Calculated properties

diamond cubic Si, iridium interstitial, charge 0, spin 1/2, about Cs symmetry, nucleus: Si with 4 Si at 2.36 to 2.37 Å, 5.95 Å from the atom with the most spin, mean of 2 alike by HSE (remark: the isotropic part lacks core polarization) → principal ²⁹Si hyperfine value (smallest in size) -8.48 MHz, principal ²⁹Si hyperfine value (middle in size) -8.79 MHz, principal ²⁹Si hyperfine value (largest in size) -14.6 MHz
elementary step AlCl3* + * → AlCl2* + Cl* on W(110) by optB88-vdW//rev-vdW-DF2 (remark: the same calculation in rev-vdW-DF2 missed its lab check; it probably has a faster way to split) → activation barrier from the adsorbed reactant 0.08 eV, energy of the transition state relative to the gas-phase reactant -2.35 eV
clean Rh(111) surface, Cl atom (in Cl2Si; bonded to Si, and to Rh of the surface) of reacted SiH2Cl2 (split into Cl2Si (on Rh) and 2 × H (on Rh)), areal coverage of 1.01 per square nanometer by PBEsol ΔSCF on r2SCAN+rVV10 geometries (remark: its lab check passed, but had no case like this; other products may be lower) → core-level Cl 2p3/2 binding energy (from the Fermi level, calibrated to one measured line) 198.82 eV
Mo (space group Im$\bar{3}$m), substitutional calcium dopant by PBEsol + defect scattering theory → residual resistivity in the dilute limit 3.48 μΩ cm per at.%
monoclinic HfO$_2$, carbon interstitial, charge +1, spin 1/2, about C1 symmetry, nucleus: Hf with 7 O at 2.03 to 2.22 Å, 3.0 Å from the atom with the most spin by DD-PBE0 on HSE06 geometries → net spin on the atom (in its Voronoi cell) 0.014 electrons
amorphous indium gallium zinc oxide with an atomic ratio of In:Ga:Zn = 1:3:2, O atom (bonded to 1 In, 1 Ga and 1 Zn; 3.63 Å from the defect) at an O vacancy holding one H (charge +1; as H on metal; the missing O was bonded to 3 Ga and 1 Zn; nearest metals Ga at 1.8 Å, Ga at 2.2 Å, Ga at 2.3 Å, Zn at 2.3 Å and Ga at 2.9 Å) by HSE06 on r2SCAN geometries (remark: such values missed their lab check; a learned potential made the glass) → quadrupole coupling C_Q of ¹⁷O 3.48 MHz
SiClI$_3$ adsorbed on Si-terminated PtSi(011) (axes b < a < c) by optB88-vdW//rev-vdW-DF2 (remark: the same calculation in rev-vdW-DF2 missed its lab check on binding energies; a pose with a barely broken bond is lower; some starts fell apart, so it may be short-lived) → harmonic free energy of adsorption at 10 Pa (200 °C) 0.51 eV, harmonic free energy of adsorption at 10 Pa (300 °C) 0.78 eV, harmonic free energy of adsorption at 10 Pa (400 °C) 1.04 eV
a-InGaZnO$_4$ (low density, 5.53 g/cc), H atom (neighbours Zn at 1.79 Å (which has 4 O), In at 2.43 Å (5 O); nearest O at 2.14 and 2.25 Å) with the most spin in its sphere at interstitial H (charge 0; as H on metal; nearest metals Zn at 1.8 Å, In at 2.4 Å, Zn at 2.5 Å, In at 2.9 Å and Ga at 3.2 Å) by LAK on r2SCAN geometries (remark: a learned potential made the glass; this form is never the stable one in HSE06) → isotropic ¹H hyperfine coupling 1004 MHz, principal ¹H hyperfine value (smallest in size) 999 MHz, principal ¹H hyperfine value (middle in size) 1005 MHz, principal ¹H hyperfine value (largest in size) 1008 MHz
Si$_2$(a) → 2 Si(a) over Ru(0001) by harmonic transition-state theory on rev-vdW-DF2 (remark: this method missed its lab check on barriers) → log10 of the backward rate constant in s⁻¹ (300 °C, per site at unit coverages) 9.5
reaction COH* → OH* + C* on Ni/Si-terminated NiSi(010) (axes b < a < c) by r2SCAN+rVV10//rev-vdW-DF2 (remark: not checked against measurements) → reaction energy (each species adsorbed separately) -1.44 eV
aqueous cleavage of the Si-O bond of SiF-O at a corner of the cage Si4O6, whose other corners bear H (a cluster model of SiO2) by HF, 3 additional explicit H₂O, etchant at 1 mol L⁻¹, associative reaction path by ωB97M-V/C-PCM//B3LYP-D4 (remark: this method missed its lab check; the change with temperature is unreliable) → log10 of the Eyring rate per bond in s⁻¹ (80 °C, 1 mol/L of etchant) 5.1
bare Ge(100), with buckled dimers (p(2×2)), Cl atom (bonded to Ge of the surface; one of 2 alike) of reacted Cl2 (split into 2 × Cl (on Ge)), coverage 0.78 per nm² by r2SCAN ΔSCF on r2SCAN+rVV10 geometries (remark: other products may be lower) → core-level Cl 2p3/2 binding energy (from the vacuum level of the adsorbate-free surface, calibrated to one measured line) 203.08 eV